| Crystal | Space group | System | Method | Result |
|---|---|---|---|---|
| V3GaC2 | P63/mmc | (20-21) surface | r²SCAN | specific surface energy 2.17 J m⁻² |
| hafnium germanate (HfGeO₄) | I4₁/a, #88 | neutral O vacancy | HSE06 | M_tot(with vacancy) − M_tot(pristine) 0.00 μ_B |